Simulation summary

crystal  symmetry  system  theory  longest Si bond length in the first coordination shell [Å]  out-of-plane strain normal to (100) [%]
Sn3SiGe4  Amm2  +1% biaxial strain in the (100) plane  DFT-r2SCAN  2.619  -0.541